When strontium magnesium rhenium oxide (Sr₂MgReO₆) (Fm3̄m, cubic) ([001]–[110] shear strain: +2.4%) is calculated with DFT-PBE, the net magnetic moment is 0.10 μB per atom.